C10H10AgF6N4PS (space group P21212) was studied in r2SCAN+rVV10, where its minimum C–H interatomic distance equals 1.08 angstrom, its minimum C–N interatomic distance equals 1.33 angstrom, its minimum P–F interatomic distance equals 1.61 angstrom, its minimum C–S interatomic distance equals 1.82 angstrom and its minimum Ag–N interatomic distance equals 2.30 angstrom. TaRhIrCu (space group F-43m) was studied in DFT (r2SCAN), where its minimum Ir–Cu interatomic distance equals 2.65 angstrom, its minimum Rh–Cu interatomic distance equals 2.65 angstrom and its minimum Ta–Rh interatomic distance equals 2.65 angstrom. Within DFT (r2SCAN), Mo2NiRh9 (space group P-1) is found to have a minimum Mo–Rh interatomic distance of 2.60 angstrom, a minimum Mo–Ni interatomic distance of 2.62 angstrom and a shortest Rh–Rh distance of 2.65 angstrom. Ag5YLa6 (space group Cmmm) was studied in DFT (r2SCAN), where its minimum La–Ag interatomic distance equals 3.18 angstrom and its minimum La–Y interatomic distance equals 3.44 angstrom. Mg5MnS6 (space group C2/m) was studied in DFT (r2SCAN), where its minimum Mg–S interatomic distance equals 2.60 angstrom and its minimum Mn–S interatomic distance equals 2.60 angstrom. Ho3Si3O10F (space group P2_1/c) was studied in DFT (r2SCAN), where its minimum Si–O interatomic distance equals 1.61 angstrom, its minimum Ho–O interatomic distance equals 2.21 angstrom and its minimum Ho–F interatomic distance equals 2.22 angstrom. Within r2SCAN+U, MgCeNaCl6 (space group P-31c) is found to have a minimum Mg–Cl interatomic distance of 2.52 angstrom, a minimum Ce–Cl interatomic distance of 2.77 angstrom and a minimum Na–Cl interatomic distance of 2.87 angstrom. CuAg2CeCl8 (space group P-1) was studied in r2SCAN+rVV10, where its minimum Cu–Cl interatomic distance equals 2.30 angstrom, its minimum Ce–Cl interatomic distance equals 2.60 angstrom and its minimum Ag–Cl interatomic distance equals 2.61 angstrom.